First-principles data

AuCuSnBi(112̄0) surface in P3m1, 8.9 Å thick film / PBEsol / work function Φ 4.5 eV
HfZr5Au2Ag in Fmm2, (100) surface, 9.2 Å film / r2SCAN / work function Φ 3.7 eV